crystal  space group  method  optical absorption edge at 1 μm⁻¹ (direct transitions only) [eV]  calculated absorption edge offset above E_g [eV]  optical absorption edge at 10 μm⁻¹ (direct transitions only) [eV]  589 nm absorption coefficient due to k-conserving transitions [per μm]  theoretical maximum power conversion efficiency of a 0.5 μm thick solar cell from direct absorption [%]
Ge1 Pu1 Rb1 S4  P-1  r2SCAN+rVV10 shifted to the HSE06 gap  2.89  0.02  4.52  0.00  5.7